First-principles data

cerium-doped tetragonal-phase HfO₂ (P42/nmc), doping level 9.38% of cation sites, stress-free, one quasi-random Hf29Ce3O64 cell by PBEsol (remark: not checked against measurements) → mean optical dielectric constant 5.48